Computed values

DFT-LDA predicts that Ru2Co5Ni (P4/mmm) has a near-Fermi-level density of states (DOS, window half-width ≈ 0.2 eV) of 1.393 states/eV per atom, a spin polarization around the Fermi energy of -20.58 % and a largest atomic spin magnetic moment of 1.524 Bohr magnetons.
DFT (PBE) predicts that a freestanding sheet of CuSnO₂ (strained +1.5% along both in-plane axes) has an E_strained − E_unstrained of 4.612 meV atom⁻¹.
DFT (PBEsol) predicts that C15 CaPd2 (Fd-3m) has a B_0 of 109 GPa.
DFT (PBE) predicts that Mg₆Zn₂CN (P4/mmm, tetragonal) has an average volume per atom of 16.5 A^3/atom.
DFT (PBE) gives W3Mo2CrN6 (C2/m) (-1.2% biaxial strain in the (001) plane) a magnetic moment of 0.16 μB per atom.
LAK predicts that SnSiGe2 (R3m) has a near-Fermi-level density of states (DOS, window half-width ≈ 0.2 eV) of 0.013 states/eV per atom.
vdW-DF2 predicts that zincblende aluminum phosphide (F4̄3m, cubic) (+3% biaxial strain parallel to (111), zero out-of-plane strain) has an E_strained − E_unstrained of 21.48 meV atom⁻¹ and a mean in-plane normal stress in the tension-positive convention of 4.886 GPa.
DFT (PBEsol) predicts that Nb₅Si₃ (pentaniobium trisilicide) (I4/mcm, tetragonal) ((001)-plane biaxial strain: +2%) has a near-Fermi-level density of states (DOS, window half-width ≈ 0.4 eV) of 0.446 states/eV per atom, an E_strained − E_unstrained of 15.53 meV atom⁻¹ and a mean in-plane normal stress in the tension-positive convention of 7.771 GPa.